{"compound": "orthorhombic Sb2Se3", "system": "point defect Gd_Sb, at the 4c position, 6 × Se at ⟨d⟩ = 2.95 Å", "method": "r2SCAN+rVV10", "Bader charge on Gd for defect charge state q = +2 [e]": 1.86, "Bader charge on Gd for defect charge state q = 0 [e]": 1.87, "Bader charge on Gd for defect charge state q = -2 [e]": 1.83}
{"compound": "zinc-blende BP", "space_group": "F-43m", "system": "Gd on B's site", "method": "r2SCAN meta-GGA", "Bader charge on Gd for defect charge state q = +1 [e]": 1.50, "Bader charge on Gd for defect charge state q = 0 [e]": 1.49}